Calculated properties

compound; space group; case; method; remark; electron effective mass m* [m_e]
C18H10Cl2O2S2; P-1, no. 2; -1.2% [100] uniaxial strain; LAK; doubtful; 5.85
FrCrTe2; R-3m, no. 166; -; GGA-PBEsol; -; 0.21